Calculated properties

1. YOs₂ in P6₃/mmc, keeping the ZrOs₂ lattice: DFT-PBEsol mean distance to the nearest neighbour 2.703 Å, mean distance from the Y site to its 16 nearest neighbours 3.073 Å
2. Ru: DFT-PBEsol (remark: without LO-TO splitting) highest zone-center phonon frequency 266 cm⁻¹